crystal  space group  case  theory  remark  ⁶⁹Ga isotropic hyperfine coupling [MHz]  Ga-69 dipolar hyperfine constant A_dip (A∥ = A_iso + 2A_dip) [MHz]
wurtzite gallium(III) nitride  P6_3mc  In_Ga-Fe_Ga complex, charge 0, spin 5/2, about Cs symmetry, nucleus: Ga with 4 N at 1.94 to 1.95 Å, 3.17 Å from the atom with the most spin, mean of 2 alike  DD-PBE0 on HSE06 geometries  the isotropic part lacks core polarization  6.76  0.97